First-principles data

PBE gives rhombohedral NiPt₂B₂(101̄7) [R3̄m] (spin-restricted) a work function of 4.83 eV.

r2SCAN predicts that orthorhombic IrPtSi(111) [Pnma] has a work function of 5.00 eV.

r2SCAN predicts that tetragonal Pd₅GaP(111) [P4/mmm] has a work function of 4.81 eV.

r²SCAN+rVV10 gives rhombohedral Ti₃As₂S₆(0001) [R3̄m] a work function of 5.29 eV.

r2SCAN predicts that orthorhombic TiRhAs(210) [Pnma] has a work function of 4.37 eV.

r2SCAN predicts that tetragonal RaAl₂Ge₂(110) [P4/nmm] has a work function of 3.69 eV.

r2SCAN predicts that hexagonal HfZr₂(213̄0) [P6/mmm] has a work function of 3.80 eV.

r²SCAN+rVV10 predicts that trigonal K₂Pd₄In₃(0001) [P3̄m1] has a work function of 2.19 eV.

r2SCAN gives orthorhombic BaNiC₂(100) [Amm2] (spin-restricted) a work function of 1.95 eV.

r2SCAN gives tetragonal ThTc₂Si₂(001) [I4/mmm] a work function of 2.78 eV.

PBE gives cubic BaHg(111) [Pm3̄m] a work function of 2.57 eV.

Experiment gives Nb3B2 (P4/mbm) a work function of 3.37 eV (298 K). PBE predicts that tetragonal Nb₃B₂(110) [P4/mbm] has a work function of 3.61 eV.

Experimentally, the (100) surface of Ta (Im-3m) has a work function of 4.17 eV (bcc, single crystal, (100) face). r2SCAN predicts that the (100) surface of Ta [Im-3m] has a work function of 3.77 eV.

PBE predicts that hexagonal LaTh₂(101̄1) [P6/mmm] has a work function of 3.23 eV.

PBE predicts that cubic Pa₃Te(111) [Pm3̄m] has a work function of 3.22 eV.

PBE gives orthorhombic PtAl(010) [Cmcm] a work function of 4.73 eV.